CrB-type manganese monoboride by PBE => E_f -0.5 eV atom⁻¹ [measured: MnB (Pnma): formation enthalpy = -75.3 kJ/mol (298 K)]
cubic sodium antimonide (space group Fm-3m) by r2SCAN => shear modulus G 13.5 GPa, elastic modulus (E) 34 GPa
Li2VBeH6 (space group P21) by r2SCAN => largest site-resolved magnetic moment 1.65 μB, Js 0.00 T, E(lowest non-FM order) − E(FM) -105.9 meV per magnetic atom
Li9Sn2Si (space group P-6m2) by a learned potential, on a structure that the potential relaxed and DFT didn't => volume after relaxation with a machine-learning interatomic potential instead of DFT 16.34 Å^3/atom, MLFF formation energy E_form of the MLFF-optimised structure without DFT re-optimisation -0.351 eV atom⁻¹, machine-learned force field energy above the hull of competing phases (MLFF-optimised geometry, not optimised by DFT) 30 meV/atom